Computed values

Ta5Nb (Cmmm) / r2SCAN / real part ε1 of the complex permittivity for 633 nm light: -4.1 / imaginary permittivity ε″ at 633 nm: 7.3